Rb2S in Pnma by rev-vdW-DF2 (remark: with a line 100% as strong at 172 cm⁻¹) => wavenumber of the most intense Raman band 58.6 cm⁻¹
Na2Ni3O5 in P-1, temperature: 300 by r²SCAN+U (remark: without scattering by spins) => phonon thermal conductivity κph in the direction where it is highest, from the Boltzmann equation with r2SCAN+U at 300 K 10.64 W/(m K), average κL at 300 K without isotope scattering (r2SCAN+U, phonon BTE) 7.78 W/(m K), r2SCAN+U phonon thermal conductivity in the a direction at 300 K from Boltzmann transport theory 7.09 W/(m K), κ_lat,b (300 K, BTE, r²SCAN+U) 10.64 W/(m K), c-axis lattice thermal conductivity at 300 K from the Boltzmann transport equation with r2SCAN+U 7.10 W/(m K)
hexagonal CaPdIn in P-62m by r²SCAN => mean atomic volume 22.5 A^3/atom
tetragonal CuGa2AsS2 in I-4m2, (001) surface by r²SCAN (remark: may be polar) => surface energy σ 1.28 J m-2
monoclinic SnTe3 in P2_1/m by HSE06 => calculated band-gap energy 0.00 eV
monoclinic Sc3SiSe2 in C2/c by r²SCAN => electron–phonon coupling constant times mean square phonon energy (r2SCAN, including any spin–orbit correction) 147 meV², ω_log (r2SCAN, with any SOC correction) 22.9 meV
triclinic SrWN3 in P1 by G₀W₀@r²SCAN (with r²SCAN's spin-orbit coupling added) => calculated min. direct gap (G0W0, incl. SOC) 2.22 eV, calculated difference between the direct and fundamental band gaps (G0W0+SOC) 0.29 eV
Ca2GaPN4 in Pmn21, (110) surface by r²SCAN => ionisation energy 2.76 eV
triclinic Mg9V10O24 in P-1 by Meep, on r²SCAN+U with the gap of HSE06 => wire-grid polarization extinction ratio (PER) at 365 nm 4.1 dB, transmittance of the wire-grid polarizer at 365 nm 83 %
rhombohedral Sb2Te2S in R-3m by HSE06+D3 => net spin moment 0.00 μB/atom
orthorhombic PuRuB4 in Cmmm, wavelength: 633, thickness: 10 by r²SCAN, from the optical spectrum => plasma frequency ωp of the free electrons 1.80 eV
tetragonal LiAgO in I4/mmm by r²SCAN => elastic shear modulus 25 GPa, Young's modulus of elasticity 69 GPa
monoclinic vanadium dioxide in C2 by HSE06 => calculated direct gap Eg^dir 2.23 eV, crystallographic density Dx 4.03 g cm⁻³, signed distance to the hull of all other phases (positive above) -35 meV per atom [experiment: VO2 (P21/c): density 4.654 g/cm³]
rhombohedral RbBiS2 in R-3m by perturbation theory (r²SCAN) => high-frequency dielectric constant used as input to AMSET 6.9
Ti8ON3 in Cmmm, (010) surface by r²SCAN => surface energy σ 2.38 J m-2
Cs2NaSbCl6 double perovskite in Fm-3m, (111) surface by r²SCAN+rVV10 => surface energy σ 0.28 J m-2